Computed values

- zirconium(III) nitride (ZrN) (space group Fm-3m, no. 225), sheared along [1-10] on the (110) plane with hydrostatic pressure held at 8 GPa, remaining stresses relaxed, stress and strain referenced to the hydrostatically compressed crystal: DFT-r2SCAN (remark: past the first instability in r2SCAN) strain enthalpy (at 14% shear strain) 164.1 meV/atom, strain enthalpy (at 17.5% shear strain) 242.1 meV/atom, strain enthalpy (at 21% shear strain) 322.1 meV/atom, strain enthalpy (at 24.5% shear strain) 401.0 meV/atom
- PtAl2 (space group Fm-3m), fluorite-type structure, under a constant hydrostatic pressure of 8 GPa, in shear on (001) along [110], other stresses relaxed, stress and strain counted from the hydrostatic state: DFT-r2SCAN (remark: past the first instability in r2SCAN) strain enthalpy (at 10.5% shear strain) 27.3 meV/atom, strain enthalpy (at 14% shear strain) 46.6 meV/atom, strain enthalpy (at 17.5% shear strain) 69.1 meV/atom, strain enthalpy (at 21% shear strain) 93.9 meV/atom, strain enthalpy (at 24.5% shear strain) 121.3 meV/atom, strain enthalpy (at 28% shear strain) 150.8 meV/atom
- AlAs (space group F-43m), under a constant hydrostatic tension of 2 GPa, in tension along [111], other stresses relaxed, stress and strain counted from the hydrostatic state: DFT-r2SCAN strain enthalpy (at 15% tensile strain) 171.4 meV/atom, strain enthalpy (at 17.5% tensile strain) 216.7 meV/atom
- elemental ruthenium (Ru) (space group Fm-3m, no. 225), [100] tensile test at a constant confining pressure of 8 GPa, other stresses relaxed, stress and strain measured from the hydrostatically compressed state: DFT-r2SCAN (remark: past the first instability in r2SCAN) strain enthalpy (at 10% tensile strain) 138.5 meV/atom, strain enthalpy (at 12.5% tensile strain) 211.2 meV/atom, strain enthalpy (at 15% tensile strain) 295.3 meV/atom, strain enthalpy (at 17.5% tensile strain) 387.8 meV/atom, strain enthalpy (at 20% tensile strain) 485.8 meV/atom, strain enthalpy (at 22.5% tensile strain) 586.4 meV/atom